{"formula": "shorted BaTiO3-based FeCAP (P4mm phase, (001) orientation) with Pt(001) electrodes", "case": "17 cation planes thick, ending in TiO2, fcc Pt strained to fit the film, abrupt single-domain model", "xc": "PBEsol on r2SCAN+rVV10 geometries", "remark": "not checked against measurements; carriers spilled into the film in r2SCAN+rVV10, so barriers and fields reflect a pinned band edge, not the interface", "out-of-plane electric field in the film (negative if it opposes the polarization) [MV/cm]": -1.6}
{"formula": "zinc-blende AlN doped with 18.8% Ca on the cation sublattice and compensated by 6.25% vacancies on the N sublattice", "case": "fully relaxed, single Al39Ca9N45 SQS", "xc": "r2SCAN+rVV10", "volume per cation site [Å³]": 23.26}
{"formula": "amorphous-phase In2O3", "case": "metal with a share of the trapped electrons at an O vacancy holding one H (charge -1; with two electrons trapped on metals)", "xc": "r2SCAN ΔSCF", "remark": "not checked against measurements; a learned potential made the glass; without the cell's charged background, about 0.2 eV higher per unit of positive charge; most sites may ionize in a larger cell; some sites include a lasting rearrangement of the glass; most sites are probably less stable than at charge +1", "core-level In 3d binding-energy shift (relative to its element's mean in the defect-free film, mean over 5 sites where that is In) [eV]": -0.35, "core-level In 3d binding-energy shift (relative to its element's mean in the defect-free film, lowest of 5 sites where that is In) [eV]": -0.61, "core-level In 3d binding-energy shift (relative to its element's mean in the defect-free film, highest of 5 sites where that is In) [eV]": -0.07}
{"formula": "(2×1)-reconstructed Si0.5Ge0.5(100) with each dimer atom capped by a single H", "case": "N atom (in C9H24HfN3; bonded to 2 C and Hf; one of 3 alike) of the adsorbed product of the step Si-H* + Hf(NEtMe)4 → Si-Hf(NEtMe)3* + HNEtMe, 0.82 nm⁻² coverage", "xc": "r2SCAN ΔSCF on r2SCAN+rVV10 geometries", "remark": "not checked against measurements; one random arrangement of the alloy; the product may have lower forms", "core-level N 1s binding-energy shift (relative to N bonded to 2 C and Hf in gaseous Hf(NEtMe)4) [eV]": -0.06, "initial-state part of the N 1s shift (relative to N bonded to 2 C and Hf in gaseous Hf(NEtMe)4) [eV]": 1.21, "final-state (screening) part of the N 1s shift (relative to N bonded to 2 C and Hf in gaseous Hf(NEtMe)4) [eV]": -1.27}